Ge(100)-(2×1) with every dimer capped by one OH and one H, the OH groups aligned on one side of the row, surface Ge atom (bonded to 3 Ge, and to O of the adsorbate; 1.6 Å below the adsorbate-free surface's top heavy atom) beside reacted hexafluoroacetylacetone (enol) (turned into C5H3F6O3 (with OH from the slab, on Ge)), adsorbate coverage of 0.78 per nm² by r²SCAN+rVV10 (remark: other products may be lower) => minimum bond distance r_min(Ge–Ge) 2.45 Å, d_max(Ge–Ge) 2.51 Å, Ge(surface)-O(adsorbate) bond distance 1.84 Å